Computed values

AlGa3Se4TeS (Pm) by DFT (r2SCAN) => mixing energy relative to Ga₄Se₄TeS and Al₄Se₄TeS in the Pmm2 structure 1.323 meV/atom